DFT results

PtAu in No. 123 | RPBE (remark: doubtful) | density of states within about 0.4 eV of the Fermi energy: 0.823 states/eV per atom
HfNbCrN₃ in No. 156 | PW91 | density of states within about 0.4 eV of the Fermi energy: 0.281 states/eV per atom
CoAl3 in P4/mmm | r²SCAN | density of states within about 0.4 eV of the Fermi energy: 0.422 states/eV per atom
NaTi₂O₄ in No. 227 | GFN1-xTB (tight binding) | density of states within about 0.4 eV of the Fermi energy: 0.563 states/eV per atom